Calculations on Hf1 Ta1 (Pm-3m) (-2.25% equibiaxial strain in (001)) with DFT (PBEsol) yield a density of states within about 0.2 eV of the Fermi level of 1.784 states/eV per atom, a mean Fermi velocity of 4.390 10⁵ m/s and a mean in-plane stress, positive in tension of -1.634 GPa.

With SCAN, we obtain for Bi1 In1 Sc1 (P4/nmm) a density of states within about 0.2 eV of the Fermi level of 0.815 states/eV per atom.

Calculations on C1 La5 Se4 (I4) with HSE06 hybrid DFT yield a density of states within about 0.2 eV of the Fermi level of 0.410 states/eV per atom.

Calculations on MoMnRuZn (F-43m) (on the lattice of MoMnFeZn) with r2SCAN meta-GGA yield a density of states within about 0.2 eV of the Fermi level of 0.873 states/eV per atom, a mean Fermi velocity of 3.094 10⁵ m/s, a spin polarisation near the Fermi level of 12.97 % and a largest spin moment on one atom of 3.336 μB.

With HSEsol, we obtain for Ag2 Si2 U1 (I4/mmm) a density of states within about 0.2 eV of the Fermi level of 0.268 states/eV per atom, a spin polarisation near the Fermi level of 34.25 % and a largest spin moment on one atom of 2.600 μB.

Calculations on C1 Re2 Si2 Y2 (C2/m) (9 GPa) with vdW-DF3-opt2 yield a density of states within about 0.2 eV of the Fermi level of 0.526 states/eV per atom.

Calculations on FePd4Ni4 (I4/mmm) (+3% biaxial strain in the (110) plane) with r2SCAN meta-GGA yield a density of states within about 0.2 eV of the Fermi level of 0.788 states/eV per atom, a spin polarisation near the Fermi level of -66.82 %, a largest spin moment on one atom of 3.406 μB, an energy relative to the unstrained cell of 12.57 meV/atom and a mean in-plane stress, positive in tension of 4.761 GPa.

With SCAN, we obtain for 1T-tantalum ditelluride (P-3m1) a density of states within about 0.2 eV of the Fermi level of 0.591 states/eV per atom and a mean Fermi velocity of 5.088 10⁵ m/s.